| Crystal | Case | Method | Remark | Result |
|---|---|---|---|---|
| pristine Mo(110) | reaction Mo(CO)6 → Mo(CO)5* + CO* at a full inhibitor layer of C6H6 (bound by C6H6 → C6H5* + ½ H2; 2.6 per nm²), less one molecule per cell,, 1.54 nm² cell | rev-vdW-DF2//r2SCAN+rVV10 | not checked against measurements | adsorbed-product state energy with respect to the isolated reactants -4.21 eV |
| amorphous SiO2 with 4.1 OH per nm² | reaction O-H* + Hf(MeCp)2Me(OMe) → O-Hf(MeCp)2Me* + MeOH (Hf(MeCp)2Me(OMe) = methoxo(methyl)bis(methylcyclopentadienyl)hafnium) at a full inhibitor layer of butylphosphonic acid (bound by BuPO3H2 + OH* → PC4H10O3* + H2O; 3.4 per nm²), less one molecule per cell,, 1.45 nm² cell | rev-vdW-DF2//r2SCAN+rVV10 | not checked against measurements; a spectator ligand has slipped on or left its metal; one patch of a glass that a learned potential made; the separated products may be too high; the slab has a lower form | overall reaction energy, separated reactants to separated products 1.01 eV |
| the reaction RuCl2(CO)3* + H* → RuCl(CO)3* + HCl* on Ru(0001) | - | optB88-vdW//rev-vdW-DF2 | this method puts whole depositions too far uphill | reaction energy at infinite separation of the adsorbed species 1.13 eV |
| scission of surface-bound HCOOH into surface-bound HCO and OH on Ir(211) | - | optB88-vdW//rev-vdW-DF2 | not checked against measurements | reaction energy at infinite separation of the adsorbed species -0.88 eV |
| a-Al2O3 slab with 7.2 surface OH per nm² | reaction O-H* + HfCp2Me2 → O-Hf(C5H5)2Me* + CH4 (HfCp2Me2 = bis(cyclopentadienyl)dimethylhafnium), 1.11 nm² cell | ωB97M-V//r2SCAN+rVV10 | not checked against measurements; one patch of a glass that a learned potential made; the slab has a lower form | adsorbed-product state energy with respect to the isolated reactants -2.79 eV; overall reaction energy, separated reactants to separated products -2.55 eV; byproduct desorption energy, E_des 0.24 eV |
| cleavage of oxygen from surface-bound HCHO, with CH2 and O both staying adsorbed, on θ-CuAl2(001) terminated by aluminum | - | r2SCAN+rVV10//rev-vdW-DF2 | not checked against measurements | reaction energy at infinite separation of the adsorbed species -1.82 eV |
| W(110) with 3.5 F/nm² on the terrace | etch step *WO + *F → WOF(g) (the W is an adatom, and takes F from the terrace), 1.13 nm² cell | r2SCAN+rVV10 | not checked against measurements | E_rxn to the adsorbed product state -0.81 eV |
| amorphous HfO2 surface with 6.7 F atoms per nm² | reaction SiMe3(NMe2) → SiMe3* + NMe2* (SiMe3(NMe2) = (dimethylamino)trimethylsilane), 1.19 nm² cell | HSE06-D3(BJ)//r2SCAN+rVV10 | not checked against measurements; one patch of a glass that a learned potential made; the slab has a lower form | adsorbed-product state energy with respect to the isolated reactants -1.27 eV |
| the reaction Rh(CH2CHCH)* → Rh* + CH2CHCH* on Rh(111) | - | optB88-vdW//rev-vdW-DF2 | this method puts whole depositions too far uphill | reaction energy at infinite separation of the adsorbed species 0.44 eV |
| pristine Co(0001) | reaction Ru(EtCp)2 → C14H17Ru* + H* (by C-H scission; Ru(EtCp)2 = bis(ethylcyclopentadienyl)ruthenium) at a full inhibitor layer of aniline (bound by aniline → C6H6N* + ½ H2; 2.0 per nm²), less one molecule per cell,, 1.47 nm² cell | optB88-vdW//r2SCAN+rVV10 | not checked against measurements | adsorbed-product state energy with respect to the isolated reactants -1.42 eV |
| amorphous hydrogenated silicon carbonitride (a-SiCN:H) containing 39 at.% hydrogen (Si36N22C28H54 model) | reaction Si-H + H2S → Si-SH + H2 of one molecule with one Si-H bond, at one 1.5 Å bond picked for a low transition state, with the attacked Si bonded to 2 H, 1 N and 1 C, and the leaving H to 1 Si | PBE0-D3(BJ) on r2SCAN+rVV10 geometries | the same calculation in r2SCAN+rVV10 missed its lab check on reaction energies; the glass is a bond-switching model | final-state energy relative to the free reactant molecule and pristine glass (by-product in the gas phase, negative if exoergic) -0.62 eV |